Simulation summary

Compound	System	Functional	Remark	Result
bare NiSi (010) substrate (Pnma axes, b < a, c)	Cl atom (in Cl4W; bonded to W, and to Ni of the surface; one of 2 alike) of reacted WCl6 (split into Cl4W (on Ni and Si) and 2 × Cl (on Si)), at a coverage of 0.89/nm²	r2SCAN ΔSCF on r2SCAN+rVV10 geometries	its lab check passed, but had no case like this; the thin slab distorts; the surface is metastable, as it has a lower form; other products may be lower	core-level Cl 2p3/2 binding energy (from the Fermi level, calibrated to one measured line) 198.39 eV
bare Mo(110)	Cl atom (in Cl4Mo; bonded to Mo, and to 3 Mo of the surface; one of 2 alike) of the adsorbed product of the step MoCl5 → MoCl4* + Cl*, coverage 0.89 per nm²	r2SCAN ΔSCF on r2SCAN+rVV10 geometries	its lab check passed, but had no case like this; the product may have lower forms	core-level Cl 2p3/2 binding energy (from the Fermi level, calibrated to one measured line) 199.45 eV
Ru(0001) with a quarter monolayer of atomic oxygen adsorbed at hcp hollows in a (2×2) arrangement	Cl atom (bonded to Ru of the surface; one of 3 alike) of reacted SnCl4 (split into Cl3Sn (on O and Ru) and Cl (on Ru)), at a coverage of 0.99/nm²	RPBE ΔSCF on r2SCAN+rVV10 geometries	its lab check passed, but had no case like this; other products may be lower	core-level Cl 2p3/2 binding energy (from the Fermi level, calibrated to one measured line) 198.00 eV
gaseous hafnium tetrachloride (HfCl4)	Cl atom (bonded to Hf; one of 4 alike), free molecule	RPBE ΔSCF on r2SCAN+rVV10 geometries	its lab check passed, but lacked some of these elements	core-level Cl 2p3/2 binding energy (from the vacuum level, calibrated to one measured line) 206.03 eV; core-level Cl 2p3/2 binding-energy shift (relative to Cl bonded to H in gaseous HCl) -1.36 eV